Simulation summary

| Formula | Case | Functional | Remark | (+1/0) charge transition level above the VBM of In0.5Ga0.5As [eV] |
|---|---|---|---|---|
| O vacancy–H complex in the interface region of Al2O3 on the As-terminated (001) surface of In0.5Ga0.5As | a-Al2O3, 2.8 Å from interface 1 = upper As-terminated In0.5Ga0.5As(001) surface in contact with Al2O3 | HISS | one site in one model; one charge is only metastable; the glass itself may hold the carrier; the same calculation in HSE06 missed its lab check | 1.44 |